First-principles data

low-density non-crystalline InGaZnO4 (mass density 5.24 g/cm³), Zn atom (neighbours O at 1.84, 1.90 and 1.97 Å; nearest metal Ga at 3.14 Å; 2.07 Å from the defect) at an O vacancy (charge +1; the missing O was bonded to 2 Ga and 1 Zn; nearest metals Ga at 1.8 Å, Zn at 2.1 Å, Ga at 2.7 Å, Zn at 3.1 Å and Zn at 3.6 Å)
functional: r2SCAN
remark: a learned potential made the glass; this form is never the stable one in HSE06
net s spin on the atom (in its PAW sphere): 0.002 electrons
net p spin on the atom (in its PAW sphere): 0.011 electrons
net d spin on the atom (in its PAW sphere): 0.014 electrons